{"formula": "wurtzite aluminum nitride", "sg": "P63mc", "case": "pair made of Al-site Ca and Al-site Ca, charge 0, spin 1, about C1 symmetry, nucleus: Al with 4 N at 1.84 to 1.89 Å, 1.84 Å from the atom with the most spin, mean of 2 alike", "xc": "DD-PBE0 on HSE06 geometries", "remark": "the isotropic part lacks core polarization", "isotropic ²⁷Al hyperfine coupling a [MHz]": -14.3, "axial ²⁷Al hyperfine coupling b (A∥ = a + 2b) [MHz]": 0.52}
{"formula": "theta-alumina", "sg": "C2/m", "case": "pair made of a vacancy on the Al sublattice and Al-site Hf, charge -1, spin 1/2, on the Al site with 4 O at a mean 1.77 Å and the Al site with 6 O at a mean 1.93 Å, about Cs symmetry, nucleus: Al with 4 O at 1.75 to 1.79 Å, 4.33 Å from the atom with the most spin, mean of 2 alike", "xc": "r²SCAN on HSE06 geometries", "remark": "the isotropic part lacks core polarization", "isotropic ²⁷Al hyperfine coupling a [MHz]": 0.86, "axial ²⁷Al hyperfine coupling b (A∥ = a + 2b) [MHz]": 0.38}